According to rev-vdW-DF2, ε-NTa [P-62m, no. 189] has a d_min(N-N) of 2.779 Å, a closest N-Ta contact of 2.046 Å and a d_min(Ta-Ta) of 2.913 Å.